Computed values

Ba$_{4}$LaRu$_{3}$O$_{12}$ (barium lanthanum ruthenium oxide) in C2/m, #12, 99Ru Mössbauer effect by r²SCAN -> mean IS (vs. metallic Ru) -0.12 mm/s
Y-Pd-Sn compound YPd$_{4}$Sn$_{12}$ in Im$\bar{3}$, #204 by r²SCAN -> N_4d(E$_{F}$) of Y in states/(eV·Y atom) 0.48, N_4d(E$_{F}$) of Pd in states/(eV·Pd atom) 0.088, N_5s(E$_{F}$) of Sn in states/(eV·Sn atom) 0.057, N_5p(E$_{F}$) of Sn in states/(eV·Sn atom) 0.46
P2TeO7 in P-1 by HSE06 -> calculated E$_{g}$ (direct) 5.63 eV, calculated band gap with SOC 5.37 eV, calculated lowest direct energy gap with spin–orbit effects 5.49 eV
ScRu$_{2}$SiC in Cmcm, #63, 99Ru Mössbauer effect by r²SCAN -> ruthenium isomer shift referenced to metallic ruthenium -0.10 mm/s, eQV_zz(Ru) -0.69 mm/s, EFG tensor eigenvalue V$_{zz}$ for Ru -8.94 ×10²¹ V/m², electric field gradient asymmetry η at the ruthenium nucleus 0.42
Mg$_{3}$Pd$_{4}$As (magnesium palladium arsenide) in R$\bar{3}$m, #166 by r²SCAN -> Re(ε) at 633 nm -4.4, imaginary part of the dielectric constant at a wavelength of 633 nm 15
Tl$_{4}$TeIF in P2$_{1}$/m, #11 by r²SCAN+rVV10 -> Te 5p orbital occupancy per atom 4.3, occupied Te 5p band center relative to the valence band maximum -1.65 eV, I 5p orbital occupancy per atom 5.2, occupied I 5p band center relative to the valence band maximum -2.48 eV, F 2p orbital occupancy per atom 5.6, occupied F 2p band center relative to the valence band maximum -5.04 eV
Lu$_{2}$S$_{2}$BrCl in Pmm2, #25 by r²SCAN+rVV10 -> in-plane conduction-band effective mass 0.64 m_e, m$_{e}$* (DOS) 0.82 m_e, electron effective density of states (Nc) at 300 K 1.9e+19 cm⁻³, energy separation to the next conduction band 0.11 eV, hole eff. mass 0.81 m_e, in-plane hole mass 0.54 m_e
orthorhombic NdCu4P2 in Pnnm by r²SCAN -> interband imaginary permittivity ε″ at 3 eV 14, interband imaginary permittivity ε″ at 5 eV 7.9
NiPd2As2 in Ibam by r²SCAN -> density of states at the Fermi level 0.39 per eV per atom
Ba$_{2}$PaN$_{3}$ (barium protactinium nitride) in C2/m, #12 by r²SCAN -> average volume per atom 19.5 Å^3/atom
BaYb2CoO5 in Pnma by r²SCAN+U -> hole effective mass along a 0.94 m_e, hole effective mass along b 1.8 m_e
Er$_{2}$FeSi$_{2}$ (erbium iron silicide) in C2/m, #12 by r²SCAN (remark: 4f moments left out) -> logarithmic volume derivative of the magnetic moment 1.28, bulk modulus 99.4 GPa
BaCN2 in R-3c by r²SCAN -> Ba 5p orbital occupancy per atom 6.0, occupied Ba 5p band center relative to the valence band maximum -11.73 eV, C 2p orbital occupancy per atom 2.0, occupied C 2p band center relative to the valence band maximum -4.52 eV, N 2p orbital occupancy per atom 4.1, occupied N 2p band center relative to the valence band maximum -2.72 eV
ZrFe4Ga in F-43m by r²SCAN -> distance between nearest iron atoms 2.44 Å, nearest-neighbour bond length d(Fe–Ga) 2.86 Å, nearest-neighbour bond length d(Zr–Fe) 2.86 Å
Sc-Zn-Al compound Sc$_{3}$Zn$_{2}$Al in P4/mmm, #123 by r²SCAN -> absorption cross section per particle volume (C$_{abs}$/V) for a small sphere immersed in water, 400 to 700 nm 16 μm²/μm³, absorption cross section per particle volume (C$_{abs}$/V) for a small sphere immersed in water, 700 to 1350 nm 4.2 μm²/μm³
NaYCoCl$_{6}$ (sodium yttrium cobalt chloride) in P$\bar{3}$1c, #163 by r²SCAN+U+rVV10 -> energy separation to the next valence band of the same spin 0.00 eV
La3Pt3Si7 in Amm2 by r²SCAN -> L* 77, CIELAB a* 0.00, b* coordinate in CIELAB colour space 2, CIELAB chroma C* 2
C13H8Br2ClN3O2 in P-1 by r²SCAN+rVV10 shifted to the HSE06 gap -> refractive index extrapolated to infinite wavelength 1.92, high-frequency dielectric constant 3.68, real refractive index (589 nm) 2.02, static electronic birefringence 0.620, birefringence value (Δn) at λ = 589 nm 0.768, Abbe no. 9.9
Ba$_{3}$YSb$_{2}$O$_{9}$ in P$\bar{3}$m1, #164 by r²SCAN -> R(450 nm) 11 %, R(550 nm) 10 %, R(633 nm) 12 %, R(650 nm) 12 %
Ra$_{2}$Al$_{2}$O$_{5}$ (radium aluminum oxide) in Ima2, #46 by r²SCAN -> nearest-neighbour bond length d(Al–O) 1.78 Å, nearest-neighbour bond length d(Ra–O) 2.73 Å
YbTiSbO6 in P312 by r²SCAN -> avg. Bader vol. (Yb) 12.7 Å3, avg. Bader vol. (Ti) 6.8 Å3, avg. Bader vol. (Sb) 8.8 Å3, avg. Bader vol. (O) 13.6 Å3
MgAl2S4 in Fd-3m by r²SCAN -> second-order elastic constant C$_{11}$ 115 GPa, second-order elastic constant C$_{12}$ 73.6 GPa, second-order elastic constant C$_{44}$ 61.2 GPa
Mn$_{3}$RhSe$_{6}$ (manganese rhodium selenide) in R3, #146 by HSE06 -> calculated bandgap E$_{g}$ for a single spin orientation 1.58 eV
SrGa$_{2}$Te$_{4}$ (strontium gallium telluride) in I422, #97 by r²SCAN+rVV10 shifted to the HSE06 gap -> refractive index extrapolated to infinite wavelength 2.88, high-frequency dielectric constant 8.28, real refractive index (589 nm) 3.40, static electronic birefringence 0.330, birefringence value (Δn) at λ = 589 nm 0.426, energy at which direct absorption first reaches 1 per micrometre 2.22 eV